First-principles data

Q: What does HSE06 hybrid DFT give for Rh4Zn3Sb (I4/mmm)?
A: The mean density of states in a window of roughly ±0.2 eV centred on EF is 0.134 states/eV per atom.

Task: estimate the r2SCAN+D3(BJ)-ATM result for a 2D sheet of InSbSe3 (P3m1) (3 layers).
Answer: cleavage energy Ecl 0.30 J/m2

Q: What does MACE-MPA-0 (machine-learned potential) give for Ru4FeGa5 (P4/mmm)?
A: The formation enthalpy is -0.25 eV per atom.

Q: What does r2SCAN+D3(BJ) give for the point defect Sn_Mg in MgYZn4 (P6/mmm) (1 in 6)?
A: The substitution energy is 0.35 eV.

Q: What does HSE06 hybrid DFT give for Ba2MgS2I2 (I4/mmm)?
A: The lattice constant a is 5.001 Å, the unit-cell parameter c is 17.88 Å, the ρ_calc is 4.582 g/cc, the average nearest-neighbor distance is 2.906 Å and the average distance from Ba to its 4 nearest neighbors is 3.193 Å.

Task: estimate the r2SCAN meta-GGA result for the neutral point defect V_Pd in Sc3RuPd2 (P4/mmm) (24-atom cell).
Answer: mean outward relaxation of the nearest neighbours around the defect -0.008 Å and maximum host-atom displacement 0.094 Å

Task: estimate the HSEsol result for SrIn5 (P6/mmm).
Answer: theoretical E_gap 0.00 eV

Task: estimate the rMS-RPBEl result for As substituting for Si (site 2 of 2) in Pd2Si (P31m) (1 in 9) (remark: doubtful: it includes the strain energy of another functional's geometry).
Answer: substitution energy 0.64 eV

Task: estimate the PBEsol+DMFT result for the (001) surface of NiAu2Zn2 (C2/m) (10.6 Å film).
Answer: theoretical E_gap 0.00 eV

Q: What does r2SCAN meta-GGA give for a neutral Ga-on-Ca antisite in CaPtPdGa2 (P4/nmm) (30-atom cell)?
A: The mean outward relaxation of the nearest neighbours around the defect is -0.010 Å and the maximum host-atom displacement is 0.255 Å.

Task: estimate the r2SCAN+rVV10 result for a (100)-oriented surface of MgLa2Y (I-4m2) (4.9 Å film).
Answer: work function φ 2.76 eV

Q: What does r2SCAN+rVV10 give for the point defect Ge_Sb (next to 3 Ga and 1 In) in InGa7P6Sb2 (Pm) (1 in 4) (remark: doubtful)?
A: The substitution energy is 0.36 eV.